Li3BaTa4O12 (space group Im-3), neutral O vacancy, 40-atom cell, from the pure elements | SevenNet-l3i5 (machine-learned potential) | E_f: 6.41 eV
monoclinic V4Pd4AgAu3 (space group #5) | WC (remark: doubtful: it includes the strain energy of another functional's geometry) | mixing energy relative to VPdAu and VPdAg in the C2/c structure: -3.572 meV per atom
tetragonal Ga2PSb (space group #122), (110)-oriented surface, 4.1 Å thick layer | PBEsol+D3(BJ) | electron affinity: 3.59 eV
MgZrRhAl (space group F-43m), neutral Rh-on-Mg antisite, 32-atom cell | PBEsol (remark: doubtful) | net spin magnetic moment per cell: 0.331 Bohr magnetons | highest spin moment of any atom: 0.115 Bohr magnetons
CaYSeS (space group R3m), (11-20) surface, 9.9 Å film | PBEsol | specific surface energy: 1.03 J m-2
cubic VRuCoGa (space group #216), (110)-oriented surface, 6.2 Å thick layer | LDA | D(E) averaged from about 0.2 eV below to about 0.2 eV above EF: 0.876 states/eV per atom | highest spin moment of any atom: 0.005 Bohr magnetons
orthorhombic TaNb5Mo6 (space group #71), (001)-oriented surface, 13.5 Å thick layer | HSE06 | D(E) averaged from about 0.2 eV below to about 0.2 eV above EF: 0.721 states/eV per atom
tetragonal Y2Mn2ReNiSi4 (space group #82) | SevenNet-l3i5 (machine-learned potential) | compression modulus: 133 GPa
pyrite-type rhodium dioxide | PBEsol+DMFT | max. long-lived d moment (PM state): 0.222 Bohr magnetons | largest instantaneous d-shell moment m_inst: 1.361 Bohr magnetons | quasiparticle mass enhancement 1/Z: 1.196
orthorhombic Ca3Hf2TiIr3Ga3 (space group #44) | PET-OMat-S+D3(BJ) (machine-learned potential) | G_VRH: 52.20 GPa | E_VRH: 138.0 GPa | highest phonon frequency at q = 0 for the cell used in the calculation: 298.9 cm⁻¹ | mixing energy relative to CaTiIrGa and CaHfIrGa in the F-43m structure: -3.626 meV per atom | Hill-averaged Poisson ratio: 0.322 | polycrystalline longitudinal elastic wave velocity vl: 4.314 km s⁻¹
rhombohedral Al3PO7 (space group #160), neutral O vacancy defect (3-fold site), pure-element reservoirs, 33-atom supercell | SevenNet-l3i5 (machine-learned potential) | E_f: 7.48 eV
BaMgAg2V2O8 (space group P-3), Zr substituting for V, 16.7% Zr | HSE06 | calculated largest gap near EF: 2.771 eV | calculated highest occupied to lowest unoccupied eigenvalue gap: 1.174 eV | net spin magnetic moment per cell: 1 Bohr magnetons | highest spin moment of any atom: 0.427 Bohr magnetons
monoclinic PdCu4 (space group #12), (010)-oriented surface, 3.7 Å thick layer | LDA (remark: doubtful) | E_vac − EF: 5.15 eV
CaTl2I4 (space group C2/m) | r²SCAN (remark: doubtful: it includes the strain energy of another functional's geometry) | formation energy from the elements: -1.33 eV/atom
orthorhombic vanadyl dibromide (space group #71), atomically thin sheet, thickness of 2 layers | r²SCAN+D3(BJ) | cleavage energy Ecl: 0.28 J m-2
rhombohedral YPd4Al3 (space group #166), neutral Al vacancy defect (7-fold site), pure-element reservoirs, 32-atom supercell | SevenNet-0 (machine-learned potential) | E_f: 1.92 eV